DFT results

Ni_Al at the RhAl(110)/α-quartz SiO$_2$(0001) coincidence interface with O-terminated SiO$_2$, one solute atom per 1.25 nm², matched at 10:6 surface cells, rotated by 0°, SiO2 strained by 0.9% and -1.1%
functional: r²SCAN
remark: not checked against measurements; an idealized interface, with no sites tried inside the SiO2; the partner has distorted; the conductor would break within itself first; the fracture surfaces are metastable; the bare oxygen-rich face may have a lower form
energy to move a solute from a substitutional site in bulk RhAl to the RhAl fracture surface (negative if bound): -0.58 eV